{"compound": "CuSe", "space_group": "#129", "system": "2D slab, 4 layers thick", "method": "PBE+D3(BJ)", "density of states N(E) averaged over approximately E_F ± 0.2 eV [states/eV per atom]": 0.679}
{"compound": "CoRhV2Ge2 (100) surface", "space_group": "#31", "system": "3.7 Å thick", "method": "PBE", "remark": "doubtful: it includes the strain energy of another functional's geometry", "specific surface energy [J/m²]": 1.8}